First-principles data

Compound & Symmetry & Theory & Shear modulus [GPa] & Modulus of elasticity in tension [GPa] & experiment \\
\hline
NaSnO(AsO4) & C2/c & r²SCAN+rVV10 & 43 & 112 & - \\
MnAl31O48 & P1 & r²SCAN & 119 & 309 & - \\
TaPtTe5 & Cmcm & r²SCAN+rVV10 & 19 & 48 & - \\
MnZnGe & P4/nmm & r²SCAN & 43 & 106 & - \\
Nb4AlSnC2 & P-6m2 & r²SCAN & 101 & 254 & - \\
ZrCoCu & Cmcm & r²SCAN & 57 & 154 & - \\
TaReSi & P-62m & r²SCAN+rVV10 & 129 & 335 & - \\
Mn6N5 & C2/m & r²SCAN & 114 & 274 & - \\
Y5Co2Te2 & Cmcm & r²SCAN & 36 & 90 & - \\
BaCu & P6_3/mmc & r²SCAN+rVV10 & 7 & 20 & - \\
Ba3GaO & Pm-3m & r²SCAN & 17 & 44 & - \\
α-FeSO4 & - & r²SCAN+U & 41 & 104 & - \\
Zr2As3Se & P4mm & r²SCAN & 64 & 163 & - \\
claudetite I (As2O3) & - & r²SCAN+rVV10 & 16 & 38 & As2O3 (amorphous): shear modulus = 4.5 GPa, Young's modulus = 11.9 GPa \\
TcNi2 & Immm & r²SCAN & 116 & 305 & - \\
RbCO2F & P2_1/m & r²SCAN & 5 & 14 & - \\
ZnSbO2Cl & P21/c & r²SCAN+rVV10 & 15 & 37 & - \\
Pd2InAl & P4/mmm & r²SCAN & 47 & 128 & - \\
CaTi63 & Fmm2 & PBEsol & 44 & 118 & - \\
Y3PTe3 & P2_1/m & r²SCAN+rVV10 & 29 & 72 & - \\
HgZnSiS4 & I-4 & r²SCAN & 21 & 54 & - \\
CaCuO2 & P4/mmm & r²SCAN & 75 & 190 & - \\
Cd2Sn2As3N & C2 & r²SCAN & 28 & 73 & - \\
Mg36TcIr17 & P4/mmm & r²SCAN & 52 & 130 & - \\
Y3Mg2Os & P4/mmm & r²SCAN & 31 & 79 & - \\
CuCd2GaTe4 & I-4 & r²SCAN & 20 & 51 & - \\
Ta2TcOs & Fm-3m & r²SCAN & 136 & 353 & - \\
HfSnSe & P4/nmm & r²SCAN & 55 & 140 & - \\
Mg4Cd2N & I41/amd & r²SCAN & 38.2 & 95.6 & - \\
SrCa3O4 & R-3m & r²SCAN & 74 & 182 & - \\
Cs2Ge2S5 & C2/c & r²SCAN+rVV10 & 7 & 17 & - \\
Mg7MoBe8Si16P32 & I-4 & r²SCAN & 52 & 131 & - \\